Computed values

Calculations on ZnHfS2O in Cc with r2SCAN meta-GGA yield a static ε_r of 30.5.

With r2SCAN meta-GGA, we obtain for Ta2MnRu in Fm-3m a lowest q = 0 optical phonon frequency ν_opt (minus sign if imaginary) of 148.6 cm-1.

Calculations on Li2CdI4 in Cmmm with MACE-MPA-0 (machine-learned potential) yield a Debye temperature derived from elastic moduli of 135.9 K.

Calculations on LaLuTa2O8 in C2 with SevenNet-l3i5 (machine-learned potential) yield a K_0 of 141 GPa.

Calculations on MgMo2Si2 in P4/mbm with HISS+SOC yield a theoretical E_g of 0.00 eV.

With AM05, we obtain for Ba4Zn4SiGePb2 in Imm2 (remark: doubtful: it includes the strain energy of another functional's geometry) an energy relative to the composition-weighted average of Ba2Zn2SiPb and Ba2Zn2GePb in their P-6m2 forms of -0.094 meV per atom.

With r2SCAN meta-GGA, we obtain for MgAl2Ge2 in P-3m1 a lowest q = 0 optical phonon frequency ν_opt (minus sign if imaginary) of 95.72 cm-1.

With DFT (PBEsol), we obtain for MgPtPdSn in Pmmm a mean density of states in a window of roughly ±0.2 eV centred on E_F of 0.364 states/eV per atom, a mean Fermi velocity ⟨v_F⟩ of 8.339 10⁵ m/s, a polycrystalline shear modulus in the Voigt-Reuss-Hill approximation of 37.05 GPa, a Hill Young's modulus E_H of 102.1 GPa, a direction-averaged Drude plasma frequency of 7.025 eV and a directionally averaged resistivity–mean free path product of 9.739 10⁻¹⁶ Ω m².

With HSE06 hybrid DFT, we obtain for Ga4Al2BAs7 in R3m (remark: doubtful: it includes the strain energy of another functional's geometry) an E_form of -0.36 eV/atom.

With DFT (PBEsol), we obtain for Ga4PN2Sb in P-4m2 a K_0 of 93 GPa.

With HSE06 hybrid DFT, we obtain for Ba3LaO4 in I4/mmm a theoretical E_g of 0.00 eV.

With HSEsol, we obtain for CrIr5 in Cmmm a theoretical E_g of 0.00 eV.